Simulation summary

a mean-field microkinetic model on r2SCAN+rVV10//rev-vdW-DF2 (worse than guessing on published processes) run on thermal ALD of Al3Ti on Al-terminated Al3Ti(110) using TiI4 followed by Al(N(CH3)2)3 and then H2, doses: 10 Pa for 2 s then 100 Pa for 10 s then 100 Pa for 10 s, with 5 s purges (remark: this model missed its lab check; saturation is unsure, as dense layers rebuild the surface; etching, with solid C favoured; that may be false, as this functional puts deposition too far uphill; the amount may depend on the film's assumed reach) finished: net growth per cycle (GPC) of Al at 400 °C = -11 atoms/nm², net growth per cycle (GPC) of Ti at 400 °C = -3.8 atoms/nm²
a mean-field microkinetic model on rev-vdW-DF2 (worse than guessing on published processes) run on thermal ALD of CuAl2 on Al-terminated θ-CuAl2(001) from Cu(acac)2, then Al(N(CH3)2)3, then H2, doses: 10 Pa for 2 s then 100 Pa for 10 s then 100 Pa for 10 s, with 5 s purges, acac: acetylacetonate (remark: this model missed its lab check; the precursor already loosens a ligand as it lands; the model has no sink for the precursor's carbon, so any that stays limits growth; saturation is unsure, as dense layers rebuild the surface; no growth of CuAl2, with solid C favoured; that may be false, as this functional puts deposition too far uphill) finished: net growth per cycle (GPC) of Al at 300 °C = 0.00 atoms/nm², net growth per cycle (GPC) of Cu at 300 °C = 0.00 atoms/nm²
a mean-field microkinetic model on r2SCAN+rVV10//rev-vdW-DF2 (worse than guessing on published processes) run on thermal ALD of Al3Sc on Al/Sc-terminated Al3Sc(111) from Sc(Me-amd)Cp2, then Al(CH3)2Cl, then H2, doses: 10 Pa for 2 s then 100 Pa for 10 s then 100 Pa for 10 s, with 5 s purges, Me-amd: N,N'-dimethylacetamidinate (remark: this model missed its lab check; the model has no sink for the precursor's carbon, so any that stays limits growth; saturation is unsure, as dense layers rebuild the surface; the cycles deposit an excess of the co-reactant's metal, with solid AlN favoured; the co-reactant alone keeps depositing its own metal) finished: net growth per cycle (GPC) of Al at 300 °C = 1.9 atoms/nm², net growth per cycle (GPC) of Sc at 300 °C = 0.00 atoms/nm², net growth per cycle (GPC) of Al at 400 °C = 210 atoms/nm², net growth per cycle (GPC) of Sc at 400 °C = 0.074 atoms/nm²
a mean-field microkinetic model on rev-vdW-DF2 (worse than guessing on published processes) run on thermal atomic layer deposition of TiAl on the Al-terminated (110) surface of γ-TiAl by sequential exposure to TiBr4 and AlH(CH3)2, doses: 10 Pa for 2 s then 100 Pa for 10 s, with 5 s purges (remark: this model missed its lab check; some by-products' volatility is assumed; saturation is unsure, as dense layers rebuild the surface; by-products leave only because the model's crowding weakens their binding; growth, off the film's composition, with solid TiC favoured; the amount may depend on the film's assumed reach; the co-reactant alone keeps depositing its own metal) finished: net growth per cycle (GPC) of Al at 300 °C = 23 atoms/nm², net growth per cycle (GPC) of Ti at 300 °C = 7.2 atoms/nm²
a mean-field microkinetic model on optB88-vdW//rev-vdW-DF2 (worse than guessing on published processes) run on thermal ALD of RuAl on Al-terminated RuAl(100) from RuCl4, then AlCl3, then H2, doses: 10 Pa for 2 s then 100 Pa for 10 s then 100 Pa for 10 s, with 5 s purges (remark: this model missed its lab check; growth from the precursor alone may be false; no growth of RuAl; that may be false, as this functional puts deposition too far uphill) finished: net growth per cycle (GPC) of Al at 100 °C = 0.00 atoms/nm², net growth per cycle (GPC) of Ru at 100 °C = 0.00 atoms/nm²
a mean-field microkinetic model on optB88-vdW//rev-vdW-DF2 (worse than guessing on published processes) run on thermal ALD of RhAl on Al/Rh-terminated RhAl(110) from Rh(CH2CHCH2)3, then AlCl3, then H2, doses: 10 Pa for 2 s then 100 Pa for 10 s then 100 Pa for 10 s, with 5 s purges (remark: this model missed its lab check; the model has no sink for the precursor's carbon, so any that stays limits growth; self-limited growth) finished: net growth per cycle (GPC) of Al at 300 °C = 1.1 atoms/nm², net growth per cycle (GPC) of Rh at 300 °C = 1.1 atoms/nm², net growth per cycle (GPC) of Al at 400 °C = 0.92 atoms/nm², net growth per cycle (GPC) of Rh at 400 °C = 0.92 atoms/nm²
a mean-field microkinetic model on rev-vdW-DF2 (worse than guessing on published processes) run on thermal ALD of Al3Ta on Al-terminated Al3Ta(110) from TaCp(CO)4, then Al(CH3)2Cl, then H2, doses: 10 Pa for 2 s then 100 Pa for 10 s then 100 Pa for 10 s, with 5 s purges (remark: this model missed its lab check; the model has no sink for the precursor's carbon, so any that stays limits growth; no growth of Al3Ta, with solid TaC favoured; that may be false, as this functional puts deposition too far uphill) finished: net growth per cycle (GPC) of Al at 100 °C = 0.00 atoms/nm², net growth per cycle (GPC) of Ta at 100 °C = 0.00 atoms/nm², net growth per cycle (GPC) of Al at 200 °C = 0.00 atoms/nm², net growth per cycle (GPC) of Ta at 200 °C = 0.00 atoms/nm², net growth per cycle (GPC) of Al at 300 °C = 0.00 atoms/nm², net growth per cycle (GPC) of Ta at 300 °C = 0.00 atoms/nm²
a mean-field microkinetic model on r2SCAN+rVV10//rev-vdW-DF2 (worse than guessing on published processes) run on three-step thermal ALD of IrAl on the Al/Ir-terminated (110) surface of IrAl with IrF6, Al(N(CH3)2)3 and H2 dosed in that order, doses: 10 Pa for 2 s then 100 Pa for 10 s then 100 Pa for 10 s, with 5 s purges (remark: this model missed its lab check; saturation is unsure, as dense layers rebuild the surface; no growth of IrAl, with solid AlF3 favoured; that may be false, as this functional puts deposition too far uphill; not yet steady) finished: net growth per cycle (GPC) of Al at 100 °C = -0.027 atoms/nm², net growth per cycle (GPC) of Ir at 100 °C = 0.0067 atoms/nm²
a mean-field microkinetic model on optB88-vdW//rev-vdW-DF2 (worse than guessing on published processes) run on thermal ALD of NiAl on Al/Ni-terminated NiAl(110) from Ni(EtCp)2, then Al(N(CH3)2)3, then H2, doses: 10 Pa for 2 s then 100 Pa for 10 s then 100 Pa for 10 s, with 5 s purges (remark: this model missed its lab check; growth from the precursor alone may be false; the model has no sink for the precursor's carbon, so any that stays limits growth; the cycles deposit an excess of the co-reactant's metal, with solid Al4C3 favoured; the precursor alone deposits more if its residues can form a compound) finished: net growth per cycle (GPC) of Al at 400 °C = 41 atoms/nm², net growth per cycle (GPC) of Ni at 400 °C = 0.046 atoms/nm²
a mean-field microkinetic model on RPBE//rev-vdW-DF2 (worse than guessing on published processes) run on thermal ALD of CoAl on Al/Co-terminated CoAl(110) from Co(Me-amd)2, then AlCl3, then H2, doses: 10 Pa for 2 s then 100 Pa for 10 s then 100 Pa for 10 s, with 5 s purges, Me-amd: N,N'-dimethylacetamidinate (remark: this model missed its lab check; the model has no sink for the precursor's carbon, so any that stays limits growth; no growth of CoAl; that may be false, as this functional puts deposition too far uphill; not yet steady) finished: net growth per cycle (GPC) of Al at 200 °C = 0.00 atoms/nm², net growth per cycle (GPC) of Co at 200 °C = 0.0076 atoms/nm², net growth per cycle (GPC) of Al at 400 °C = -0.034 atoms/nm², net growth per cycle (GPC) of Co at 400 °C = 0.00 atoms/nm²